First-principles data

At the ωB97M-V/SMD//B3LYP-D4 level, the aqueous cleavage of the Si-O bond of Si(OH)2-O in the ring Si(OH)2O(SiH2O)2 (a cluster model of strained SiO2) by two HF (3 further explicit waters, etchant at 1 mol/L, its parts already together, associative path) (remark: this method missed its lab check) shows a relative electronic energy of the pre-reactive complex (separated reactants set to zero) of -36.1 kJ/mol, an electronic energy of the first saddle point (Si–F bond formation) measured from the separated reactants of -14.1 kJ/mol, an electronic energy of INT (adduct) relative to infinitely separated reactants of -25.9 kJ/mol, a second-transition-state electronic energy ΔE measured from the isolated reactants (Si–O bond scission accompanied by 3 H transfers) of -11.5 kJ/mol and an E_elec(PC) rel. to isolated reactants of -65.9 kJ/mol.
According to ωB97M-V/SMD//B3LYP-D4, the aqueous cleavage of the Si-N bond of SiF3-N(SiH3)2 (a cluster model of silicon nitride) by HF (1 further explicit water, etchant at 1 mol/L, associative path) (remark: this method missed its lab check) has a relative electronic energy of the pre-reactive complex (separated reactants set to zero) of -18.0 kJ/mol, a ΔE_elec of TS1 (Si–F formation, H transfer) vs. separated reactants of -12.5 kJ/mol, an electronic energy of INT1 (adduct) relative to the isolated reactants of -29.9 kJ/mol, an E_el(TS2, H transfer) − E_el(separated reactants) of -2.7 kJ/mol, an INT2 (adduct) electronic energy relative to infinitely separated reactants of -56.7 kJ/mol and an electronic energy at the third saddle point (forming Si···O bond) with the separated reactants taken as zero of -46.7 kJ/mol.
At the ωB97M-V/SMD//B3LYP-D4 level, the hydrolysis of the Si–N linkage of the SiF₂-NH moiety in a ring-shaped silicon nitride model cluster, SiF₂NH(SiH₂NH), in water with H₃O⁺ acting as the acid (3 further explicit waters, etchant at 1 mol/L, direct path with no adduct) (remark: this method missed its lab check) shows a relative electronic energy of the pre-reactive complex (separated reactants set to zero) of -28.4 kJ/mol and an E_elec(PC) rel. to isolated reactants of -181.3 kJ/mol.
According to ωB97M-V/SMD//B3LYP-D4, the aqueous cleavage of the Si-Si bond of SiH2-Si on an edge of a ten-atom cage cut from silicon and capped with H, as on a (100) face (a cluster model of silicon) by water (helped by NH3) (3 further explicit waters, etchant at 1 mol/L, direct path with no adduct) (remark: this method missed its lab check) has a relative electronic energy of the pre-reactive complex (separated reactants set to zero) of -27.4 kJ/mol, an electronic energy of the first transition state relative to the separated reactants (Si-O forms, Si-Si breaks and H transfer) of 24.0 kJ/mol, an electronic energy of the intermediate (bond cleaved, new group on the center) relative to the separated reactants of -11.7 kJ/mol, an E_el(TS2, H transfer) − E_el(separated reactants) of 14.6 kJ/mol and an E_elec(PC) rel. to isolated reactants of -74.3 kJ/mol.
According to ωB97M-V/SMD//B3LYP-D4, aqueous-phase scission of the tantalum–oxygen bond in TaO(OH)₂-OTaO(OH)₂ (a molecular model for Ta₂O₅) by the F⁻ ion (6 further explicit waters, etchant at 1 mol/L, a path on which the metal first binds the new group) (remark: this method missed its lab check; includes the metal's uptake of water; the metal may hold too few waters; forms with a further bridge, which can be much lower, were left out) has a relative electronic energy of the pre-reactive complex (separated reactants set to zero) of -180.7 kJ/mol, an electronic energy of the first saddle point (Ta–F bond formation) measured from the separated reactants of -161.7 kJ/mol, a ΔE_elec of Int1 (incoming non-aqua ligand coordinated to the metal, bond not yet cleaved) relative to infinitely separated reactants of -215.1 kJ/mol, an E_el(TS2, H transfer) − E_el(separated reactants) of -166.7 kJ/mol, an electronic energy ΔE of intermediate 2 measured from the isolated reactants, with the bond retained and a new non-aqua ligand on the metal of -197.0 kJ/mol and a relative electronic energy of TS3 (Ta-O scission, separated reactants set to zero) of -154.9 kJ/mol.
According to ωB97M-V/SMD//B3LYP-D4, the acidic hydrolysis of the Si-Si bond of Si(SiH₃)₃-SiH₃ (Si cluster model) by H₃O⁺(aq) (3 further explicit waters, etchant at 1 mol/L, dissociative path) (remark: this method missed its lab check; probably too high, as the hydronium must stay beside the bond) has a relative electronic energy of the pre-reactive complex (separated reactants set to zero) of -21.7 kJ/mol, an electronic energy of the first transition state relative to the separated reactants (Si-Si breaks and 2 H transfers) of 164.1 kJ/mol, an electronic energy of the intermediate relative to the separated reactants (with the bond broken and nothing in its place) of 107.7 kJ/mol, a second-TS electronic energy referenced to the separated reactants, Si-O forms and H transfer of 123.6 kJ/mol and an E_elec(PC) rel. to isolated reactants of -45.6 kJ/mol.
According to ωB97M-V/SMD//B3LYP-D4, Si-O bond breaking by HF₂⁻(aq) in SiGe modeled as a SiH₂(GeH₃)-OH cluster (3 further explicit waters, etchant at 1 mol/L, associative path) (remark: this method missed its lab check) has a relative electronic energy of the pre-reactive complex (separated reactants set to zero) of -36.8 kJ/mol, an electronic energy of INT1 (adduct) relative to the isolated reactants of -29.7 kJ/mol, a second-step (2 H transfers) transition-state electronic energy relative to the reactants at infinite separation of -12.2 kJ/mol, an INT2 (adduct) electronic energy relative to infinitely separated reactants of -48.4 kJ/mol and an E_elec(PC) rel. to isolated reactants of -68.9 kJ/mol.
At the ωB97M-V/SMD//B3LYP-D4 level, the aqueous oxidation of the Si-As bond of SiH2(OH)-AsH2 (a cluster model of arsenic-doped silicon) by H2O2 with HCl (3 further explicit waters, etchant at 1 mol/L, its parts already together, multistep oxidation) (remark: this method missed its lab check) shows a relative electronic energy of the pre-reactive complex (separated reactants set to zero) of -36.0 kJ/mol, an electronic energy of INT1 (adduct) relative to the isolated reactants of -5.2 kJ/mol, an E_el(TS2, H transfer) − E_el(separated reactants) of -0.1 kJ/mol, an INT2 (adduct) electronic energy relative to infinitely separated reactants of -9.5 kJ/mol, an electronic energy of the third transition state relative to the separated reactants (As-O forms, Si-As breaks, O-O breaks and H transfer) of 37.7 kJ/mol and an E_elec(PC) rel. to isolated reactants of -437.1 kJ/mol.
At the ωB97M-V/SMD//B3LYP-D4 level, hydrolysis of Si(CH₂Cl)(CH₃)₂-OSiH₃ at the Si-O bond by H2O in water (cluster model of a silylated oxide or low-k film) (3 further explicit waters, in pure water, associative path) (remark: this method missed its lab check) shows a relative electronic energy of the pre-reactive complex (separated reactants set to zero) of -25.5 kJ/mol, an electronic energy of the first saddle point (Si–O bond formation) measured from the separated reactants of 73.2 kJ/mol, an electronic energy of INT1 (adduct) relative to the isolated reactants of 69.1 kJ/mol, an E_el(TS2, H transfer) − E_el(separated reactants) of 76.2 kJ/mol, an INT2 (adduct) electronic energy relative to infinitely separated reactants of 75.0 kJ/mol and a relative electronic energy of the third saddle point, Si-O bond breaking and 2 H transfers, referenced to the infinitely separated reactants of 84.5 kJ/mol.
According to ωB97M-V/SMD//B3LYP-D4, the aqueous cleavage of the Al-As bond of Al(OH)2(H2O)-AsH2 (a cluster model of AlAs) by HF (3 further explicit waters, etchant at 1 mol/L, a path on which the metal first binds the new group) (remark: this method missed its lab check; includes the metal's uptake of water; the metal may hold too few waters) has a relative electronic energy of the pre-reactive complex (separated reactants set to zero) of -67.9 kJ/mol, an electronic energy of the first saddle point (Al–F bond making with 2 H transfers) relative to the separated-reactant asymptote of -39.9 kJ/mol, a ΔE_elec of Int1 (incoming non-aqua ligand coordinated to the metal, bond not yet cleaved) relative to infinitely separated reactants of -110.5 kJ/mol, a second-step (2 H transfers) transition-state electronic energy relative to the reactants at infinite separation of -51.9 kJ/mol, an electronic energy ΔE of intermediate 2 measured from the isolated reactants, with the bond retained and a new non-aqua ligand on the metal of -123.5 kJ/mol and a relative electronic energy of TS3 (Al-As scission, separated reactants set to zero) of -122.6 kJ/mol.
At the ωB97M-V/SMD//B3LYP-D4 level, cleavage of Si(OH)₃-SiH₂PH₂ at its Si-Si bond by OH⁻ in water, as a cluster model for phosphorus-doped silicon (3 further explicit waters, etchant at 1 mol/L, associative path) (remark: this method missed its lab check) shows a relative electronic energy of the pre-reactive complex (separated reactants set to zero) of -91.3 kJ/mol, a ΔE_elec of TS1 (Si–O formation, H transfer) vs. separated reactants of -44.3 kJ/mol, an electronic energy of INT1 (adduct) relative to the isolated reactants of -72.4 kJ/mol, a relative electronic energy of TS2 (Si–Si scission, separated reactants = 0) of -63.6 kJ/mol, an E_el(INT2, bond cleaved, new group on the center) − E_el(separated reactants) of -103.9 kJ/mol and a ΔE_el of the H-transfer transition state TS3 vs. separated reactants of -79.7 kJ/mol.
According to ωB97M-V/SMD//B3LYP-D4, aqueous-phase scission of the silicon–germanium bond in Si(OH)₃-Ge(GeH₃)₃ (a molecular model for SiGe) by the F⁻ ion (3 further explicit waters, etchant at 1 mol/L, associative path) (remark: this method missed its lab check) has a relative electronic energy of the pre-reactive complex (separated reactants set to zero) of -63.1 kJ/mol, an electronic energy of the first saddle point (Si–F bond formation) measured from the separated reactants of -45.1 kJ/mol, an electronic energy of INT1 (adduct) relative to the isolated reactants of -64.2 kJ/mol, a second-step (Si–Ge bond scission) transition-state electronic energy relative to the reactants at infinite separation of -54.6 kJ/mol, an E_el(INT2, bond cleaved, new group on the center) − E_el(separated reactants) of -95.8 kJ/mol and a ΔE_el of the H-transfer transition state TS3 vs. separated reactants of -56.1 kJ/mol.
At the ωB97M-V/SMD//B3LYP-D4 level, the reaction in water in which H₂O₂ oxidizes the Si–H bond of SiH(SiH₃)₂–H (a molecular model of silicon) (1 further explicit water, etchant at 1 mol/L, multistep oxidation) (remark: this method missed its lab check) shows a relative electronic energy of the pre-reactive complex (separated reactants set to zero) of -15.1 kJ/mol, an electronic energy of the first saddle point (Si–O bond formation) measured from the separated reactants of 90.2 kJ/mol, an electronic energy of INT (adduct) relative to infinitely separated reactants of 85.4 kJ/mol, a relative electronic energy of TS2 (H-O forming, Si-H breaking, O-O breaking) vs. separated reactants of 112.2 kJ/mol and an E_elec(PC) rel. to isolated reactants of -439.0 kJ/mol.
At the ωB97M-V/SMD//B3LYP-D4 level, Ge-Si bond breaking by acid hydrolysis (H₃O⁺, aqueous) in the GeH₃-SiH₃ cluster model of SiGe (3 further explicit waters, etchant at 1 mol/L, direct path with no adduct) (remark: this method missed its lab check) shows a relative electronic energy of the pre-reactive complex (separated reactants set to zero) of -20.0 kJ/mol, a relative electronic energy of the TS (Ge-O formation, Ge-Si cleavage, 2 H transfers) vs. separated reactants of 155.5 kJ/mol and an E_elec(PC) rel. to isolated reactants of -20.1 kJ/mol.
According to ωB97M-V/SMD//B3LYP-D4, the aqueous oxidation of the Si-Si bond of Si(OH)3-Si(OH)3 (a cluster model of silicon) by peracetic acid (3 further explicit waters, etchant at 1 mol/L, multistep oxidation) (remark: this method missed its lab check) has a relative electronic energy of the pre-reactive complex (separated reactants set to zero) of -61.8 kJ/mol, an electronic energy of the first saddle point (Si–O bond formation) measured from the separated reactants of 11.4 kJ/mol, an electronic energy of INT (adduct) relative to infinitely separated reactants of -14.7 kJ/mol, a second-TS electronic energy referenced to the separated reactants, Si-O forms, Si-Si breaks, O-O breaks and H transfer of -0.7 kJ/mol and an E_elec(PC) rel. to isolated reactants of -671.2 kJ/mol.
According to ωB97M-V/SMD//B3LYP-D4, Si-Ge bond breaking by HF₂⁻(aq) in SiGe modeled as a Si(GeH₃)(OH)F-GeH₃ cluster (3 further explicit waters, etchant at 1 mol/L, associative path) (remark: this method missed its lab check) has a relative electronic energy of the pre-reactive complex (separated reactants set to zero) of -40.5 kJ/mol, an electronic energy of the first saddle point (Si–F bond formation) measured from the separated reactants of -40.1 kJ/mol, an electronic energy of INT1 (adduct) relative to the isolated reactants of -58.7 kJ/mol, an E_el(INT2, bond cleaved, new group on the center) − E_el(separated reactants) of -38.8 kJ/mol, a ΔE_el of the H-transfer transition state TS3 vs. separated reactants of -19.7 kJ/mol and an E_elec(PC) rel. to isolated reactants of -175.9 kJ/mol.
At the ωB97M-V/SMD//B3LYP-D4 level, Si-H bond breaking of SiH(GeH₃)₂-H, modeling SiGe, by water with the help of H₃PO₄ in aqueous medium (3 further explicit waters, etchant at 1 mol/L, direct path with no adduct) (remark: this method missed its lab check) shows a relative electronic energy of the pre-reactive complex (separated reactants set to zero) of -29.4 kJ/mol, a ΔE_elec of the TS relative to the reactant asymptote, Si-O forms, Si-H breaks, 4 H transfers of 88.6 kJ/mol and an E_elec(PC) rel. to isolated reactants of -55.2 kJ/mol.
At the ωB97M-V/SMD//B3LYP-D4 level, the aqueous reaction Si(NH₂)₂(OH)-NHSiH₃ + F⁻ (Si–N cleavage, SiN_x cluster model) (4 further explicit waters, etchant at 1 mol/L, associative path) (remark: this method missed its lab check) shows a relative electronic energy of the pre-reactive complex (separated reactants set to zero) of -53.5 kJ/mol, an electronic energy of the first saddle point (Si–F bond formation) measured from the separated reactants of -23.1 kJ/mol, an electronic energy of INT1 (adduct) relative to the isolated reactants of -53.3 kJ/mol, an E_el(TS2, H transfer) − E_el(separated reactants) of -3.9 kJ/mol, an INT2 (adduct) electronic energy relative to infinitely separated reactants of -15.1 kJ/mol and an electronic energy of the third transition state (Si–N bond breaking with hydrogen transfer) with respect to the isolated reactants of -12.2 kJ/mol.
According to ωB97M-V/SMD//B3LYP-D4, hydrolysis of the Ge–Si bond in the SiGe cluster model GeH₂(SiH₃)-SiH₃ by H2O in aqueous solution (6 further explicit waters, in pure water, direct path with no adduct) (remark: this method missed its lab check) has a relative electronic energy of the pre-reactive complex (separated reactants set to zero) of -24.0 kJ/mol, an electronic energy of the intermediate (bond cleaved, new group on the center) relative to the separated reactants of 137.2 kJ/mol, a second-step (2 H transfers) transition-state electronic energy relative to the reactants at infinite separation of 144.9 kJ/mol and an E_elec(PC) rel. to isolated reactants of -10.6 kJ/mol.
At the ωB97M-V/SMD//B3LYP-D4 level, the Zr-O bond cleavage of the Zr silicate cluster model ZrF₃-OSi(OH)₃ by acid hydrolysis with H₃O⁺ in water (3 further explicit waters, etchant at 1 mol/L, hydrolysis) (remark: this method missed its lab check; includes the metal's uptake of water; the metal may hold too few waters; forms with a further bridge, which can be much lower, were left out) shows a relative electronic energy of the pre-reactive complex (separated reactants set to zero) of -120.6 kJ/mol, an electronic activation energy ΔE‡ for breaking the Zr–O bond, referenced to infinitely separated reactants of -119.4 kJ/mol and an E_elec(PC) rel. to isolated reactants of -118.6 kJ/mol.
At the ωB97M-V/SMD//B3LYP-D4 level, the aqueous cleavage of the Si-N bond of Si(CH3)2(NH2)-NHSiH3 (a cluster model of SiCN) by HF with H3PO4 (3 further explicit waters, etchant at 1 mol/L, its parts already together, associative path) (remark: this method missed its lab check) shows a relative electronic energy of the pre-reactive complex (separated reactants set to zero) of -95.0 kJ/mol, a ΔE_elec of TS1 (Si–F formation, H transfer) vs. separated reactants of -67.2 kJ/mol, an electronic energy of INT1 (adduct) relative to the isolated reactants of -99.7 kJ/mol, an E_el(TS2, H transfer) − E_el(separated reactants) of -97.6 kJ/mol, an INT2 (adduct) electronic energy relative to infinitely separated reactants of -131.1 kJ/mol and an E_elec(PC) rel. to isolated reactants of -120.4 kJ/mol.
According to ωB97M-V/SMD//B3LYP-D4, aqueous-phase rupture of the Si–O linkage in Si(OSiH₃)(OH)F-OSiH₃, a cluster mimicking SiO₂, by OH⁻ in the presence of N(CH₃)₄⁺ (3 further explicit waters, etchant at 1 mol/L, its parts already together, associative path) (remark: this method missed its lab check) has a relative electronic energy of the pre-reactive complex (separated reactants set to zero) of -103.5 kJ/mol, an electronic energy of the first saddle point (Si–O bond making with 2 H transfers) relative to the separated-reactant asymptote of -56.3 kJ/mol, an electronic energy of INT (adduct) relative to infinitely separated reactants of -118.4 kJ/mol, a second-step (Si–O bond scission) transition-state electronic energy relative to the reactants at infinite separation of -78.2 kJ/mol and an E_elec(PC) rel. to isolated reactants of -105.0 kJ/mol.
According to ωB97M-V/SMD//B3LYP-D4, Si-O bond rupture in the Si(CH₂CH₂CF₃)(OH)₂-OSiH₃ model cluster by acid hydrolysis with H₃O⁺(aq), representing a low-k film or a silane monolayer (3 further explicit waters, etchant at 1 mol/L, associative path) (remark: this method missed its lab check; probably too high, as the hydronium must stay beside the bond) has a relative electronic energy of the pre-reactive complex (separated reactants set to zero) of -35.8 kJ/mol, an electronic energy of the first saddle point (Si–O bond making with 2 H transfers) relative to the separated-reactant asymptote of 18.3 kJ/mol, an electronic energy of INT (adduct) relative to infinitely separated reactants of 12.9 kJ/mol, an electronic energy of the second transition state (Si–O bond breaking with hydrogen transfer) with respect to the isolated reactants of 23.3 kJ/mol and an E_elec(PC) rel. to isolated reactants of -20.6 kJ/mol.
According to ωB97M-V/SMD//B3LYP-D4, aqueous F⁻-assisted H₂O₂ oxidation of the Si-H bond of SiH(GeH₃)₂-H, a cluster model for SiGe (3 further explicit waters, etchant at 1 mol/L, its parts already together, multistep oxidation) (remark: this method missed its lab check) has a relative electronic energy of the pre-reactive complex (separated reactants set to zero) of -22.0 kJ/mol, an electronic energy of the first saddle point (Si–O bond making with 2 H transfers) relative to the separated-reactant asymptote of 34.8 kJ/mol, an electronic energy of INT (adduct) relative to infinitely separated reactants of 25.5 kJ/mol, a ΔE_el of the second saddle point vs. separated reactants, H-O forms, Si-H breaks, O-O breaks and H transfer of 91.6 kJ/mol and an E_elec(PC) rel. to isolated reactants of -448.7 kJ/mol.